With LAK on r2SCAN geometries, we obtain for an O atom (bonded to 1 Ga and 2 Zn; 3.47 Å from the defect) at an O vacancy (charge 0; the missing O was bonded to 1 In, 2 Ga and 1 Zn; nearest metals Zn at 1.7 Å, Ga at 1.8 Å, Ga at 1.9 Å, In at 2.5 Å and Zn at 3.7 Å) in a-InGaZnO4 at a low density of 5.24 g/cm³ (remark: such values missed their lab check; a learned potential made the glass) a quadrupole coupling C_Q of ¹⁷O of 3.63 MHz.